Simulation summary

Rb2WO4 (rubidium tungstate) in C2/m, vacant O site, 4i site at (0.17, 0, 0.63) / hybrid DFT (HSE06) / (0/+2) CTL above the VBM: 3.11 eV / (0/+2) CTL below the CBM: 3.07 eV
Sc4C3 in I-43d, N-on-C substitution / DD-RSH-CAM (remark: further charges may be stable) / (0/+1) CTL above the VBM: 0.86 eV / (0/+1) CTL below the CBM: 0.00 eV